With DFT (r2SCAN), we obtain for ZnInGaSe4 [I-4] an optical dielectric constant of 6.91.